Simulation summary

TaWN<sub>2</sub> [Pmm2], +1.5% biaxial strain in the (001) plane by MACE-MPA-0 (machine-learned potential) => ΔE vs. the undeformed cell 9.723 meV per atom, average in-plane normal stress (+ tensile, − compressive) 9.802 GPa